DFT results

We ran r2SCAN+U on FeSeF7 (Cmc21) and found that its theoretical density is 3.42 g/cm^3 and its formation energy with respect to competing phases is 17 meV/atom.
We ran DFT (r2SCAN) on a (10-10)-oriented Be6AsP3 surface (P-3m1) and found that its valence band maximum below the vacuum level is 4.88 eV.
We ran DFT (r2SCAN) on MoFe3Au3ZnSn (P4mm) (remark: the magnetic order is undecided) and found that its magnetization M is 0.76 μB/atom.
We ran HSE06+D3 on La2FeS4 (P-1) and found that its calculated direct band gap is 2.26 eV and its theoretical density is 4.66 g/cm^3. Measurements on La2FeS4 (monoclinic superstructure) find a density of 4.98 g/cm³ (X-ray density, X-ray diffraction).